Computed values

amorphous In-Ga oxide (In:Ga = 1:5), O atom (neighbours Ga at 1.85 Å (which has 4 O), Ga at 1.96 Å (5 O), In at 2.13 Å (5 O)), defect-free, quenched sample 2, 1 eV broadening, energy scale calibrated to ZnO's measured peak by LAK with a full core hole on r²SCAN geometries (remark: such values missed their lab check; a learned potential made the glass) -> onset of the O K-edge absorption (where the cross-section reaches 0.25 Mb) 532.06 eV, centroid of the O K-edge absorption (over 528 to 548 eV) 538.86 eV, peak energy of the O K-edge absorption (1st of 3 peaks) 533.3 eV, peak energy of the O K-edge absorption (2nd of 3 peaks) 536.1 eV, peak energy of the O K-edge absorption (3rd of 3 peaks) 541.0 eV
a-In–Ga–Zn–O with cation ratio In:Ga:Zn = 1:4:1, O atom (neighbours Ga at 1.88 Å (which has 4 O), Ga at 1.96 Å (5 O), Ga at 2.02 Å (5 O); 2.61 Å from the defect) at an O vacancy (charge +2; the missing O was bonded to 1 In and 2 Ga; nearest metals In at 1.8 Å, Ga at 2.2 Å, Ga at 2.5 Å, In at 3.2 Å and Ga at 3.5 Å), broadened by 1 eV, energy scale aligned to the experimental peak of ZnO by r²SCAN with a full core hole (remark: such values missed their lab check; a learned potential made the glass; includes a lasting rearrangement of the glass) -> onset of the O K-edge absorption (where the cross-section reaches 0.25 Mb) 532.14 eV, centroid of the O K-edge absorption (over 528 to 548 eV) 538.45 eV, peak energy of the O K-edge absorption (1st of 4 peaks) 533.9 eV, peak energy of the O K-edge absorption (2nd of 4 peaks) 536.3 eV, peak energy of the O K-edge absorption (3rd of 4 peaks) 538.5 eV, peak energy of the O K-edge absorption (4th of 4 peaks) 541.3 eV
low-density a-InGaZnO4 (ρ = 4.75 g/cm³), O atom (neighbours Zn at 1.91 Å (which has 3 O), In at 2.10 Å (5 O), In at 2.10 Å (4 O); 2.87 Å from the defect) at an O vacancy (charge 0; the missing O was bonded to 2 In, 1 Ga and 1 Zn; nearest metals Zn at 1.8 Å, Ga at 1.9 Å, In at 2.6 Å, In at 2.6 Å and Ga at 3.3 Å), broadened by 1 eV, energy scale aligned to the experimental peak of ZnO by LAK with a full core hole on r²SCAN geometries (remark: such values missed their lab check; a learned potential made the glass) -> onset of the O K-edge absorption (where the cross-section reaches 0.25 Mb) 531.30 eV, centroid of the O K-edge absorption (over 528 to 548 eV) 538.36 eV, peak energy of the O K-edge absorption (1st of 3 peaks) 532.5 eV, peak energy of the O K-edge absorption (2nd of 3 peaks) 539.5 eV, peak energy of the O K-edge absorption (3rd of 3 peaks) 544.5 eV
amorphous indium gallium oxide with an atomic In:Ga ratio of 2:1, O atom (neighbours In at 2.09 Å (which has 6 O), In at 2.17 Å (6 O), In at 2.22 Å (6 O)), defect-free, melt-quenched sample 8, broadened by 1 eV, energy scale aligned to the experimental peak of ZnO by LAK with a full core hole on r²SCAN geometries (remark: such values missed their lab check; a learned potential made the glass) -> onset of the O K-edge absorption (where the cross-section reaches 0.25 Mb) 530.49 eV, centroid of the O K-edge absorption (over 528 to 548 eV) 538.10 eV, peak energy of the O K-edge absorption (1st of 3 peaks) 532.1 eV, peak energy of the O K-edge absorption (2nd of 3 peaks) 537.0 eV, peak energy of the O K-edge absorption (3rd of 3 peaks) 544.2 eV
amorphous indium zinc oxide with an atomic In:Zn ratio of 2:1, O atom (neighbours In at 2.12 Å (which has 5 O), In at 2.13 Å (5 O), In at 2.42 Å (5 O), In at 2.49 Å (6 O); 2.44 Å from the defect) at an O vacancy (charge +2; the missing O was bonded to 4 In; nearest metals In at 2.4 Å, In at 2.4 Å, In at 2.7 Å, In at 2.9 Å and Zn at 3.6 Å), broadened by 1 eV, energy scale aligned to the experimental peak of ZnO by r²SCAN with half a core hole (remark: such values missed their lab check; a learned potential made the glass) -> onset of the O K-edge absorption (where the cross-section reaches 0.25 Mb) 530.63 eV, centroid of the O K-edge absorption (over 528 to 548 eV) 537.88 eV, peak energy of the O K-edge absorption (1st of 3 peaks) 532.7 eV, peak energy of the O K-edge absorption (2nd of 3 peaks) 538.2 eV, peak energy of the O K-edge absorption (3rd of 3 peaks) 544.2 eV
amorphous gallium zinc oxide with an atomic Ga:Zn ratio of 5:1, O atom (of a hydroxyl; neighbours Ga at 1.87 Å (which has 5 O), Ga at 1.94 Å (5 O); H at 0.994 Å; 0.99 Å from the defect) at interstitial H (charge +1; as a hydroxyl; nearest metals Ga at 2.4 Å, Ga at 2.4 Å, Ga at 2.6 Å, Zn at 2.7 Å and Zn at 3.1 Å), broadened by 1 eV, energy scale aligned to the experimental peak of ZnO by r²SCAN with a full core hole (remark: such values missed their lab check; a learned potential made the glass) -> onset of the O K-edge absorption (where the cross-section reaches 0.25 Mb) 534.25 eV, centroid of the O K-edge absorption (over 528 to 548 eV) 540.10 eV, peak energy of the O K-edge absorption (1st of 2 peaks) 536.1 eV, peak energy of the O K-edge absorption (2nd of 2 peaks) 539.9 eV
a-In–Ga–Zn–O with cation ratio In:Ga:Zn = 2:1:3, O atom (neighbours Ga at 1.93 Å (which has 4 O), In at 2.08 Å (5 O), In at 2.23 Å (6 O); 1.95 Å from the defect) at an O vacancy (charge +2; the missing O was bonded to 3 In and 1 Zn; nearest metals In at 2.1 Å, In at 2.4 Å, In at 2.7 Å, Zn at 2.8 Å and Zn at 3.4 Å), broadened by 1 eV, energy scale aligned to the experimental peak of ZnO by r²SCAN with half a core hole (remark: such values missed their lab check; a learned potential made the glass; includes a lasting rearrangement of the glass) -> onset of the O K-edge absorption (where the cross-section reaches 0.25 Mb) 531.06 eV, centroid of the O K-edge absorption (over 528 to 548 eV) 538.48 eV, peak energy of the O K-edge absorption (1st of 4 peaks) 533.0 eV, peak energy of the O K-edge absorption (2nd of 4 peaks) 538.3 eV, peak energy of the O K-edge absorption (3rd of 4 peaks) 542.4 eV, peak energy of the O K-edge absorption (4th of 4 peaks) 545.5 eV
amorphous Ga2O3, O atom (neighbours Ga at 1.80 Å (which has 4 O), Ga at 1.84 Å (4 O), Ga at 2.10 Å (5 O); 2.5 Å from the defect) at an O vacancy (charge 0; the missing O was bonded to 4 Ga; nearest metals Ga at 1.2 Å, Ga at 1.7 Å, Ga at 2.2 Å, Ga at 2.5 Å and Ga at 3.5 Å), 1 eV broadening, energy scale calibrated to ZnO's measured peak by r²SCAN with a full core hole (remark: such values missed their lab check; a learned potential made the glass) -> onset of the O K-edge absorption (where the cross-section reaches 0.25 Mb) 532.49 eV, centroid of the O K-edge absorption (over 528 to 548 eV) 538.87 eV, peak energy of the O K-edge absorption (1st of 4 peaks) 533.8 eV, peak energy of the O K-edge absorption (2nd of 4 peaks) 536.7 eV, peak energy of the O K-edge absorption (3rd of 4 peaks) 543.3 eV, peak energy of the O K-edge absorption (4th of 4 peaks) 546.7 eV
a-In–Ga–Zn–O with cation ratio In:Ga:Zn = 1:3:2, O atom (neighbours Zn at 1.99 Å (which has 4 O), Zn at 2.03 Å (4 O), Zn at 2.05 Å (4 O), In at 2.11 Å (5 O)), defect-free, melt-quenched sample 5, broadened by 1 eV, energy scale aligned to the experimental peak of ZnO by LAK with a full core hole on r²SCAN geometries (remark: such values missed their lab check; a learned potential made the glass) -> onset of the O K-edge absorption (where the cross-section reaches 0.25 Mb) 531.62 eV, centroid of the O K-edge absorption (over 528 to 548 eV) 538.34 eV, peak energy of the O K-edge absorption (1st of 3 peaks) 533.5 eV, peak energy of the O K-edge absorption (2nd of 3 peaks) 536.6 eV, peak energy of the O K-edge absorption (3rd of 3 peaks) 543.9 eV
amorphous Ga-Zn oxide (Ga:Zn = 1:1), O atom (neighbours Ga at 1.84 Å (which has 4 O), Ga at 1.89 Å (4 O), Zn at 2.03 Å (4 O)), defect-free, quenched sample 8, 1 eV broadening, energy scale calibrated to ZnO's measured peak by LAK with a full core hole on r²SCAN geometries (remark: such values missed their lab check; a learned potential made the glass) -> onset of the O K-edge absorption (where the cross-section reaches 0.25 Mb) 532.50 eV, centroid of the O K-edge absorption (over 528 to 548 eV) 538.53 eV, peak energy of the O K-edge absorption (1st of 3 peaks) 534.5 eV, peak energy of the O K-edge absorption (2nd of 3 peaks) 537.4 eV, peak energy of the O K-edge absorption (3rd of 3 peaks) 542.4 eV
a-In–Ga–Zn–O with cation ratio In:Ga:Zn = 3:2:1, O atom (neighbours In at 2.03 Å (which has 5 O), In at 2.07 Å (6 O), In at 2.09 Å (5 O)), defect-free, melt-quenched sample 1, broadened by 1 eV, energy scale aligned to the experimental peak of ZnO by r²SCAN with half a core hole (remark: such values missed their lab check; a learned potential made the glass) -> onset of the O K-edge absorption (where the cross-section reaches 0.25 Mb) 530.58 eV, centroid of the O K-edge absorption (over 528 to 548 eV) 538.62 eV, peak energy of the O K-edge absorption (1st of 3 peaks) 532.9 eV, peak energy of the O K-edge absorption (2nd of 3 peaks) 537.8 eV, peak energy of the O K-edge absorption (3rd of 3 peaks) 540.8 eV
amorphous In-Ga-Zn oxide (In:Ga:Zn = 2:3:1), O atom (neighbours Ga at 1.83 Å (which has 4 O), Ga at 1.84 Å (4 O), Zn at 2.35 Å (5 O), In at 2.37 Å (6 O)), defect-free, quenched sample 1, 1 eV broadening, energy scale calibrated to ZnO's measured peak by LAK with a full core hole on r²SCAN geometries (remark: such values missed their lab check; a learned potential made the glass) -> onset of the O K-edge absorption (where the cross-section reaches 0.25 Mb) 532.61 eV, centroid of the O K-edge absorption (over 528 to 548 eV) 538.47 eV, peak energy of the O K-edge absorption (1st of 3 peaks) 534.8 eV, peak energy of the O K-edge absorption (2nd of 3 peaks) 538.0 eV, peak energy of the O K-edge absorption (3rd of 3 peaks) 540.4 eV
amorphous In-Ga oxide (In:Ga = 3:1), O atom (neighbours Ga at 1.85 Å (which has 4 O), In at 2.08 Å (6 O), In at 2.16 Å (6 O)), defect-free, quenched sample 6, 1 eV broadening, energy scale calibrated to ZnO's measured peak by LAK with a full core hole on r²SCAN geometries (remark: such values missed their lab check; a learned potential made the glass) -> onset of the O K-edge absorption (where the cross-section reaches 0.25 Mb) 531.97 eV, centroid of the O K-edge absorption (over 528 to 548 eV) 538.40 eV, peak energy of the O K-edge absorption (1st of 2 peaks) 533.7 eV, peak energy of the O K-edge absorption (2nd of 2 peaks) 537.7 eV
a-In–Ga–Zn–O with cation ratio In:Ga:Zn = 1:2:1, O atom (neighbours Ga at 1.88 Å (which has 4 O), In at 2.07 Å (4 O), Zn at 2.09 Å (4 O), Ga at 2.11 Å (5 O); 2.47 Å from the defect) at an O vacancy (charge +2; the missing O was bonded to 2 In, 1 Ga and 1 Zn; nearest metals Ga at 2.1 Å, In at 2.3 Å, Zn at 2.6 Å, In at 3.1 Å and Zn at 3.3 Å), broadened by 1 eV, energy scale aligned to the experimental peak of ZnO by LAK with a full core hole on r²SCAN geometries (remark: such values missed their lab check; a learned potential made the glass) -> onset of the O K-edge absorption (where the cross-section reaches 0.25 Mb) 532.02 eV, centroid of the O K-edge absorption (over 528 to 548 eV) 538.59 eV, peak energy of the O K-edge absorption (1st of 3 peaks) 535.4 eV, peak energy of the O K-edge absorption (2nd of 3 peaks) 541.0 eV, peak energy of the O K-edge absorption (3rd of 3 peaks) 545.5 eV
a-In–Ga–Zn–O with cation ratio In:Ga:Zn = 1:1:4, O atom (neighbours Zn at 2.00 Å (which has 4 O), Zn at 2.02 Å (4 O), In at 2.21 Å (5 O), In at 2.34 Å (6 O)), defect-free, melt-quenched sample 5, broadened by 1 eV, energy scale aligned to the experimental peak of ZnO by r²SCAN with half a core hole (remark: such values missed their lab check; a learned potential made the glass) -> onset of the O K-edge absorption (where the cross-section reaches 0.25 Mb) 531.48 eV, centroid of the O K-edge absorption (over 528 to 548 eV) 538.18 eV, peak energy of the O K-edge absorption (1st of 2 peaks) 533.3 eV, peak energy of the O K-edge absorption (2nd of 2 peaks) 536.8 eV
amorphous indium zinc oxide with an atomic In:Zn ratio of 1:2, O atom (neighbours Zn at 1.97 Å (which has 4 O), In at 2.07 Å (5 O), Zn at 2.10 Å (5 O), Zn at 2.41 Å (4 O); 2.37 Å from the defect) at an O vacancy (charge +2; the missing O was bonded to 2 In and 2 Zn; nearest metals Zn at 2.3 Å, Zn at 2.3 Å, In at 2.7 Å, In at 3.0 Å and Zn at 3.0 Å), broadened by 1 eV, energy scale aligned to the experimental peak of ZnO by LAK with a full core hole on r²SCAN geometries (remark: such values missed their lab check; a learned potential made the glass) -> onset of the O K-edge absorption (where the cross-section reaches 0.25 Mb) 531.16 eV, centroid of the O K-edge absorption (over 528 to 548 eV) 538.18 eV, peak energy of the O K-edge absorption (1st of 4 peaks) 532.9 eV, peak energy of the O K-edge absorption (2nd of 4 peaks) 537.9 eV, peak energy of the O K-edge absorption (3rd of 4 peaks) 541.2 eV, peak energy of the O K-edge absorption (4th of 4 peaks) 545.8 eV